Simulation summary

YMnGeO5 in C2/c, No. 15 by HSE06 => mean altermagnetic spin-splitting energy calculated with the HSE06 hybrid functional 0.077 eV
MnPd2F6 in P42/mnm by a study of an altermagnet's splitting in HSE06 (with r2SCAN+U's k-mesh correction) (remark: from a coarse k-mesh) => mean altermagnetic spin-splitting energy calculated with the HSE06 hybrid functional 0.032 eV
La2NiO4 in Cmce, No. 64 by HSE06 => mean altermagnetic spin-splitting energy calculated with the HSE06 hybrid functional 0.014 eV
Mo2O5 in Pc by a test of r2SCAN+U's magnetic order (no splitting calculated) (remark: not an altermagnet) => mean altermagnetic spin-splitting energy calculated with the HSE06 hybrid functional 0.000 eV